With PBEsol on HSE06 geometries, we obtain for the Sc_Si–Be_Si pair in 4H-silicon carbide (4H polytype, charge -2, spin 1/2, on the hexagonal site of Si and the quasi-cubic site of Si, about Cs symmetry, nucleus: C with 3 Si at 1.87 to 1.88 Å, 1 Be at 1.92 Å and 1 Sc at 2.79 Å, 3.2 Å from the atom with the most spin) an isotropic ¹³C hyperfine coupling a of 5.67 MHz, an axial ¹³C hyperfine coupling b (A∥ = a + 2b) of 4.01 MHz and a net spin on the atom (in its Voronoi cell) of 0.040 electrons.
Calculations on the C_i–Be_C pair in carbon (Fd-3m, no. 227) (charge -1, spin 1/2, about C1 symmetry, nucleus: C with 4 C at 1.48 to 1.56 Å, 2.05 Å from the atom with the most spin) with DD-PBE0 on HSE06 geometries (remark: this charge is never the stable one) yield an isotropic ¹³C hyperfine coupling a of 49.8 MHz, an axial ¹³C hyperfine coupling b (A∥ = a + 2b) of 3.55 MHz and a net spin on the atom (in its Voronoi cell) of 0.035 electrons.